Calculated properties

According to r2SCAN+U, CaCoP2O7 (P-1) has a shear modulus μ of 41.6 GPa, a Young's modulus of elasticity of 106 GPa, a Poisson's ratio ν of 0.27, a theoretical density of 3.60 g/cc, a hydrostatic bulk modulus of 70.3 GPa and a universal anisotropy index (5G_V/G_R + K_V/K_R − 6) of 1.9.